{"formula": "Al2Ga3TlAs6", "sg": "P3m1", "xc": "DFT-PBEsol", "shear modulus (Hill average) [GPa]": 34.47, "Young's modulus (Hill average) [GPa]": 87.72, "elastic constant C11 [GPa]": 113.3, "elastic constant C12 [GPa]": 44.31, "elastic constant C13 [GPa]": 32.07, "elastic constant C33 [GPa]": 135.4}
{"formula": "2H-VSe2", "xc": "r²SCAN+rVV10", "volume [Å³ per atom]": 20.7}
{"formula": "CdMg2BN3", "sg": "P63/mmc", "xc": "DFT-r2SCAN", "volume [Å³ per atom]": 13.7}
{"formula": "Ga4In2AuAgLa2", "sg": "C2", "xc": "rev-vdW-DF2", "density of states within about 0.4 eV of the Fermi level [states/eV per atom]": 0.339}
{"formula": "TaW5", "sg": "Cmmm", "xc": "DFT-HSE06", "formation energy [eV per atom]": -0.08}
{"formula": "Zn2HgSSe2", "sg": "P3m1", "xc": "PET-MAD-S 1.6 (machine-learned potential)", "remark": "without LO-TO splitting", "highest zone-center phonon [cm⁻¹]": 299}
{"formula": "Zn4Hg2S3Se3", "sg": "P3m1", "case": "uniaxial [0001] strain of -1%", "xc": "DFT-HSE06", "lowest optical phonon at the zone centre (negative if imaginary) [cm⁻¹]": 22.89}
{"formula": "Nb2Pb3O8", "sg": "R-3m", "case": "same cell size and shape as Ba3Nb2O8", "xc": "DFT-PBEsol", "lowest optical phonon at the zone centre (negative if imaginary) [cm⁻¹]": -57.99}
{"formula": "SnCuYSe2S", "sg": "Cc", "case": "+2.4% (100) biaxial strain, out-of-plane dimension fixed", "xc": "DFT-r2SCAN", "calculated smallest direct gap [eV]": 1.575}
{"formula": "FeMnSi8", "sg": "Cmmm", "xc": "DFT (LDA)", "calculated band gap [eV]": 0.00}
{"formula": "SrKSb", "sg": "P4/nmm", "case": "same cell size and shape as KCaSb", "xc": "r²SCAN0", "calculated band gap [eV]": 2.87}
{"formula": "Zn3GaAlS6", "sg": "R3m", "xc": "r²SCAN+D3(BJ)", "lowest optical phonon at the zone centre (negative if imaginary) [cm⁻¹]": 41.91}
{"formula": "SnAl2ZnN4", "sg": "I-42m", "xc": "PET-MAD-S 1.6 (machine-learned potential)", "volume [Å³ per atom]": 11.8}
{"formula": "Ga3In3S3TeSe2", "sg": "P31m", "xc": "B3LYP", "calculated band gap [eV]": 1.57}
{"formula": "HgSb2S2Cl2", "sg": "C2/m", "case": "same cell size and shape as HgSb2Se2Cl2", "xc": "DFT-PBEsol", "lowest optical phonon at the zone centre (negative if imaginary) [cm⁻¹]": 15.96}
{"formula": "BSF", "sg": "P3m1", "case": "on the lattice of BSeF", "xc": "HSE06+D3(BJ)", "calculated band gap [eV]": 4.97}
{"formula": "Au4CaSr3P4", "sg": "C2/m", "xc": "DFT-PBEsol", "volume [Å³ per atom]": 21.9}
{"formula": "RhHgTlI6", "sg": "P312", "xc": "WC", "electron effective mass [electron masses]": 0.47}
{"formula": "Al2Ag3TaTi4", "sg": "P4mm", "case": "same cell size and shape as Ti4TaRu3Al2", "xc": "AM05", "density of states within about 0.2 eV of the Fermi level [states/eV per atom]": 1.075, "spin polarisation near the Fermi level [%]": 0.17, "largest spin moment on one atom [μB]": 0.286}
{"formula": "Ga4NAs2Sb", "sg": "I-42m", "xc": "DFT-HSE06", "calculated band gap [eV]": 0.98}
{"formula": "SnMg2SiO6", "sg": "R3", "xc": "DFT-r2SCAN", "density [g/cm³]": 4.871, "mean distance to the nearest neighbour [Å]": 1.878, "lattice constant a [Å]": 5.029, "lattice constant c [Å]": 13.60, "mean distance from Si to its 6 nearest neighbours [Å]": 1.820, "mean distance from Sn to its 6 nearest neighbours [Å]": 2.066}
{"formula": "Ga4PBiSb2", "sg": "Pmm2", "xc": "DFT-PBEsol", "remark": "without LO-TO splitting", "highest zone-center phonon [cm⁻¹]": 327}
{"formula": "Sc2OSeF2", "sg": "R-3m", "xc": "optB86b-vdW", "calculated smallest direct gap [eV]": 1.935}
{"formula": "δ-WN", "case": "sheared by +0.75% between the [0001] and [1-100] axes", "xc": "DFT-r2SCAN", "mean distance to the nearest neighbour [Å]": 2.183, "shortest distance from N to its first shell of neighbours [Å]": 2.183, "longest distance from N to its first shell of neighbours [Å]": 2.200}